First-principles data

Crystal & Case & Functional & Remark & Surface stress component parallel to the 7.15 Å lattice vector (positive = tensile) [N/m] & Surface stress perpendicular to the 7.15 Å cell edge (tensile positive) [N/m] & Absolute shear surface stress along the 7.15 Å lattice vector [N/m] \\
\hline
free-standing HfO$_{2}$ slab (parent phase: non-polar orthorhombic Pbcn, orientation: (111), cation layers: 5) & indexed on a 4.9 × 5.7 × 5.2 Å cell, with 2 H2O taken up on each face per 48 Å² cell & r²SCAN+rVV10 & not checked against measurements & 1.46 & 0.81 & 0.69 \\